At the r²SCAN level, Co<sub>2</sub>PuSi<sub>2</sub> [Fmmm, No. 69] (+2.25% uniaxial strain along [100], other dimensions held) shows a magnetic moment of 0.0 μB/atom.

At the SCAN level, V<sub>2</sub>MgO<sub>4</sub> [I4<sub>1</sub>/amd, No. 141] (at 5 GPa) shows a magnetic moment of 0.0 μB/atom.

According to MS0, NiPt<sub>6</sub>Os [P4/mmm, No. 123] has a magnetic moment of 0.2 μB/atom.

According to PBEsol+SOC, Ni<sub>4</sub>Rh [I4/mmm, No. 139] has a magnetic moment of 0.7 μB/atom.

According to GGA-PBEsol, Rb2CrCl2Br2 [I4/mmm] (spins ferromagnetic) has a magnetic moment of 0.6 μB/atom.

At the GGA-PBEsol level, AlFe<sub>4</sub>Co<sub>8</sub>Si<sub>3</sub> [Pm-3m, No. 221] (+1.5% biaxial strain in the (001) plane) shows a magnetic moment of 1.3 μB/atom.

According to GGA-PBEsol, InRh<sub>2</sub>Mn [P4/mmm, No. 123] (+2% biaxial strain in the (001) plane, other dimensions held) has a magnetic moment of 1.1 μB/atom.

At the r²SCANh level, MnCaBaO<sub>4</sub> [I4mm, No. 107] (+1% uniaxial strain along [001]) shows a magnetic moment of 0.0 μB/atom.

According to r²SCAN, Mn<sub>2</sub>HfBa<sub>3</sub>O<sub>9</sub> [P-3m1, No. 164] (+1.5% shear strain between [0001] and [11-20]) has a magnetic moment of 0.0 μB/atom.

According to OFR2, ZrCr<sub>4</sub>Se<sub>8</sub> [P-3m1, No. 164] (+0.75% biaxial strain in the (0001) plane) has a magnetic moment of 0.9 μB/atom.

At the TASK level, Mn<sub>3</sub>CdSe<sub>2</sub>Te<sub>2</sub> [R3m, No. 160] (on the lattice of CdZn3Se2Te2) shows a magnetic moment of 1.9 μB/atom.

As measured, Co0.5Ni0.5 (alloy, fcc, Fm-3m) has a saturation moment per atom of 1.173 μB (298 K). According to WC, CoNi [Pm-3m] has a magnetic moment of 1.1 μB/atom.

According to r²SCAN, NiAgF<sub>4</sub> [P2<sub>1</sub>/c, No. 14] (spins parallel) has a magnetic moment of 0.2 μB/atom.

At the r²SCAN level, Cu<sub>2</sub>Fe [Fmmm, No. 69] (+1.5% biaxial strain in the (001) plane, other dimensions held) (remark: not the ground state) shows a magnetic moment of 0.0 μB/atom.

At the vdW-DF-cx level, AlPtMn [P6<sub>3</sub>/mmc, No. 194] shows a magnetic moment of 1.1 μB/atom.

At the GGA-PBEsol level, LaFe2Zn2C [P4/mmm] shows a magnetic moment of 0.0 μB/atom.